DFT results

Formula	Symmetry	Method	Mean interband ε″ (800–2500 nm)
intermetallic Hf2ZrZn	P2/m	r²SCAN	43
hafnium cobalt ruthenium carbide HfCoRu2C	P4/mmm	r²SCAN	18